First-principles data

Q: What does r²SCAN give for palladium platinum fluoride (PdPtF₆) (space group R3̄) (+1% uniaxial deformation along [0001], cell otherwise fixed) (remark: doubtful)?
A: The minimum first-shell distance around F is 1.972 Å.

Task: estimate the PBEsol result for Cl2 Cs2 F4 Ti1 (space group C2/m).
Answer: minimum first-shell distance around F 1.855 Å and longest F–X distance (X = first-shell neighbor) 1.855 Å